First-principles data

LN-type zinc tin trioxide, +0.75% strain applied along the [0001] axis / r2SCAN / lowest zone-center optical phonon frequency (negative if imaginary): 107.9 cm-1 / orientationally averaged electronic relative permittivity ε_r,∞: 4.331 / n_avg (long-wavelength limit, mean over directions): 2.081
orthorhombic tantalum silicide (TaSi) (#63) / HSE06 / calculated band gap: 0.00 eV